DFT results

non-crystalline In-Ga oxide of metal composition In:Ga = 1:2, O atom (neighbours Ga at 1.87 Å (which has 4 O), Ga at 1.88 Å (4 O), Ga at 1.97 Å (4 O)), defect-free, quenched sample 8, 1 eV broadening, energy scale calibrated to ZnO's measured peak by r2SCAN with a full core hole (remark: not checked against measurements; a learned potential made the glass) => O K-edge absorption cross section at the 1st of 2 peaks 1.69 Mb, cross section at the 2nd of 2 maxima in the O K-edge NEXAFS 0.40 Mb